Calculated properties

1. crystalline InGaZnO4 (R3m) containing 4.9×10²⁰ cm⁻³ of substitutional Ti on 4% of the Zn positions, crystal with Ga and Zn in separate layers, periodic array of neutral dopants, at the undoped r2SCAN lattice, no spin-orbit coupling: r²SCAN (remark: not checked against measurements) band centre of the lowest Ti d band within the conduction band, measured from the valence band maximum 3.37 eV, bottom of the lowest Ti d level in the conduction band, above the valence band edge 3.35 eV, E_top − E_VBM of the lowest Ti d resonance in the conduction band 3.40 eV, filling of the lowest titanium d level in the conduction band 0.0 %, percentage of the lowest Ti d level in the conduction band residing on Ti 74 %